Computed values

According to r2SCAN, Pb3CdSe4 (I4/mmm) (I4/mmm order) has a crystal density of 7.799 g/cm³, an avg. NN distance rNN of 2.954 Å, a length of lattice vector a of 6.092 Å and a lattice parameter c of 24.09 Å. At the r2SCAN level, Co3Cu2Pd2Ni (P-4m2) shows a crystal density of 9.810 g/cm³, an avg. NN distance rNN of 2.529 Å, a length of lattice vector a of 3.577 Å, a lattice parameter c of 7.613 Å and a mean Cu-site bond distance (CN = 12) of 2.584 Å. According to r2SCAN, Ti3Ru2Cu (I4/mmm) (ordered, space group I4/mmm, 56% unlike pairs) has a crystal density of 7.848 g/cm³, an avg. NN distance rNN of 2.647 Å, a length of lattice vector a of 4.336 Å and a lattice parameter c of 18.42 Å. At the r2SCAN level, Rb2LaReN4 (I-4) shows a crystal density of 5.323 g/cm³, an avg. NN distance rNN of 2.199 Å, a length of lattice vector a of 6.361 Å and a mean Rb-site bond distance (CN = 4) of 3.047 Å. According to r2SCAN, Pd2Ni2GeTa (P4mm) has a crystal density of 11.24 g/cm³, an avg. NN distance rNN of 2.455 Å, a length of lattice vector a of 3.428 Å, a lattice parameter c of 7.337 Å and a mean Ta-site bond distance (CN = 9) of 2.687 Å. According to PBEsol, TiVCu (Cmmm) has a crystal density of 6.658 g/cm³, an avg. NN distance rNN of 2.599 Å, a length of lattice vector a of 3.497 Å, a lattice constant b of 11.96 Å, a lattice parameter c of 3.873 Å and a mean V-site bond distance (CN = 12) of 2.684 Å. As measured, unstrained Mn4N (Pm-3m) has a density of 6.76 g/cm³ (X-ray). At the PBEsol level, tetramanganese nitride (Pm-3m) ((110) biaxial strain, ε = -1.5%) (remark: doubtful) shows a crystal density of 7.886 g/cm³, an avg. NN distance rNN of 1.977 Å, a shortest Mn–X distance (X in the first shell) of 1.817 Å, a longest Mn bond length in the first coordination shell of 2.636 Å and a lattice strain perpendicular to the (110) planes of 1.052 %. According to r2SCAN, In5BSb6 (C222) has a crystal density of 5.727 g/cm³, an avg. NN distance rNN of 2.628 Å, a length of lattice vector a of 6.335 Å, a lattice constant b of 18.97 Å, a lattice parameter c of 6.348 Å and a mean B-site bond distance (CN = 4) of 2.358 Å. According to r2SCAN, W2GePt3 (Cm) has a crystal density of 18.64 g/cm³, an avg. NN distance rNN of 2.663 Å, a length of lattice vector a of 9.457 Å, a lattice constant b of 2.795 Å, a lattice parameter c of 7.496 Å and a β angle of the conventional unit cell of 112.8 deg. At the r2SCAN level, TlSiP (R3m) shows a crystal density of 5.910 g/cm³, an avg. NN distance rNN of 2.443 Å, a length of lattice vector a of 4.089 Å, a lattice parameter c of 30.67 Å and a mean Tl-site bond distance (CN = 4) of 2.584 Å. At the r2SCAN level, BeGePSb (Cc) shows a crystal density of 4.621 g/cm³, an avg. NN distance rNN of 2.287 Å, a length of lattice vector a of 7.826 Å, a lattice constant b of 7.826 Å, a lattice parameter c of 6.743 Å and a β angle of the conventional unit cell of 125.3 deg. According to r2SCAN, Zn2Hg3S2Te3 (Cm) has a crystal density of 6.884 g/cm³, an avg. NN distance rNN of 2.543 Å, a length of lattice vector a of 22.52 Å, a lattice constant b of 4.294 Å, a lattice parameter c of 6.106 Å and a β angle of the conventional unit cell of 105.4 deg. According to r2SCAN, Nb3GeO6 (P6322) has a crystal density of 5.636 g/cm³, an avg. NN distance rNN of 2.120 Å, a length of lattice vector a of 5.085 Å, a lattice parameter c of 11.77 Å and a mean Ge-site bond distance (CN = 6) of 2.353 Å. According to r2SCAN, MgHg2Be2Te5 (R3m) has a crystal density of 6.010 g/cm³, an avg. NN distance rNN of 2.607 Å, a length of lattice vector a of 4.369 Å, a lattice parameter c of 108.5 Å and a mean Be-site bond distance (CN = 4) of 2.571 Å. Experiment gives Al (cubic, Fm-3m) a density of 2.7 g/cm³ (293 K). At the r2SCAN level, Al (P6/mmm) shows a crystal density of 2.453 g/cm³, an avg. NN distance rNN of 2.759 Å, a length of lattice vector a of 2.759 Å, a lattice parameter c of 2.770 Å and a mean Al-site bond distance (CN = 8) of 2.762 Å. According to r2SCAN+rVV10, HfTaS3Te (P3m1) has a crystal density of 7.125 g/cm³, an avg. NN distance rNN of 2.559 Å, a length of lattice vector a of 3.562 Å, a lattice parameter c of 12.37 Å and a mean Ta-site bond distance (CN = 6) of 2.508 Å. Experimentally, WS2 (hexagonal, P63/mmc) has a density of 7.5 g/cm³ (298 K). According to r2SCAN+rVV10, 1T-WS2 (P-3m1) has a crystal density of 7.582 g/cm³, an avg. NN distance rNN of 2.419 Å, a length of lattice vector a of 3.229 Å, a lattice parameter c of 6.014 Å and a shortest interatomic distance involving W of 2.419 Å. At the r2SCAN level, NbZr3SnO10 (R3m) shows a crystal density of 6.531 g/cm³, an avg. NN distance rNN of 2.166 Å, a length of lattice vector a of 3.575 Å, a lattice parameter c of 44.45 Å and a mean Nb-site bond distance (CN = 8) of 2.149 Å. At the r2SCAN+D3(BJ) level, SbPTe3 (C2/m) shows a crystal density of 5.846 g/cm³, an avg. NN distance rNN of 2.731 Å, a length of lattice vector a of 14.59 Å, a lattice constant b of 4.080 Å, a lattice parameter c of 10.30 Å and a β angle of the conventional unit cell of 97.12 deg. According to r2SCAN+rVV10, TaMnSe5 (P21/m) (remark: not the ground state) has a crystal density of 6.818 g/cm³, an avg. NN distance rNN of 2.513 Å, a length of lattice vector a of 9.151 Å, a lattice constant b of 3.542 Å, a lattice parameter c of 10.48 Å and a β angle of the conventional unit cell of 115.3 deg. According to r2SCAN, LaO2 (P42/mnm) has a crystal density of 5.752 g/cm³, an avg. NN distance rNN of 2.217 Å, a length of lattice vector a of 4.708 Å, a lattice parameter c of 4.452 Å and a shortest interatomic distance involving La of 2.217 Å. At the r2SCAN+rVV10 level, Sc6SeTe8 (P3m1) shows a crystal density of 5.140 g/cm³, an avg. NN distance rNN of 2.849 Å, a length of lattice vector a of 4.105 Å, a lattice parameter c of 30.32 Å and a mean Sc-site bond distance (CN = 6) of 2.925 Å. According to PBEsol, NaScSSe (R3m) has a crystal density of 3.531 g/cm³, an avg. NN distance rNN of 2.683 Å, a length of lattice vector a of 3.802 Å, a lattice parameter c of 20.17 Å and a mean Sc-site bond distance (CN = 6) of 2.639 Å. At the PBEsol level, Hg2Sn2S3Te (Cm) shows a crystal density of 7.363 g/cm³, an avg. NN distance rNN of 2.643 Å, a length of lattice vector a of 13.68 Å, a lattice constant b of 4.103 Å, a lattice parameter c of 7.084 Å and a β angle of the conventional unit cell of 102.0 deg. According to r2SCAN, HfTi5Ga4 (P4/m) has a crystal density of 6.924 g/cm³, an avg. NN distance rNN of 2.609 Å, a length of lattice vector a of 7.135 Å, a lattice parameter c of 3.282 Å and a mean Ga-site bond distance (CN = 9) of 2.695 Å. At the r2SCAN level, YNiLi (Pmma) shows a crystal density of 4.063 g/cm³, an avg. NN distance rNN of 2.670 Å, a length of lattice vector a of 4.039 Å and a lattice constant b of 3.608 Å. According to PBEsol, SrPb3Zr2S4Te4 (Amm2) has a crystal density of 6.431 g/cm³, an avg. NN distance rNN of 2.776 Å, a length of lattice vector a of 6.866 Å, a lattice constant b of 6.838 Å, a lattice parameter c of 16.83 Å and a mean Pb-site bond distance (CN = 9) of 3.402 Å. At the r2SCAN level, SrGaBO4 (Pnma) shows a crystal density of 4.725 g/cm³, an avg. NN distance rNN of 1.670 Å, a length of lattice vector a of 6.150 Å, a lattice constant b of 5.923 Å, a lattice parameter c of 8.961 Å and a mean Sr-site bond distance (CN = 4) of 2.507 Å. According to r2SCAN, SrCaIn2Al2Te8 (P422) has a crystal density of 4.874 g/cm³, an avg. NN distance rNN of 2.787 Å, a length of lattice vector a of 8.319 Å, a lattice parameter c of 7.051 Å and a mean Ca-site bond distance (CN = 8) of 3.429 Å. At the r2SCAN level, Pb3TaHf2O9 (P-3m1) shows a crystal density of 10.46 g/cm³, an avg. NN distance rNN of 2.196 Å, a length of lattice vector a of 5.807 Å, a lattice parameter c of 7.086 Å and a mean Hf-site bond distance (CN = 6) of 2.074 Å. At the r2SCAN level, Ru4Ag2CuNi5 (Cm) (Cm order with 33% unlike pairs) shows a crystal density of 10.29 g/cm³, an avg. NN distance rNN of 2.563 Å, a length of lattice vector a of 5.289 Å, a lattice constant b of 8.608 Å, a lattice parameter c of 7.053 Å and a β angle of the conventional unit cell of 100.8 deg. According to PBEsol, Li2AgCl (Cmcm) has a crystal density of 3.784 g/cm³, an avg. NN distance rNN of 2.470 Å, a length of lattice vector a of 3.420 Å, a lattice constant b of 22.62 Å, a lattice parameter c of 3.566 Å and a mean first-shell distance ⟨R⟩ for the Li site of 2.688 Å.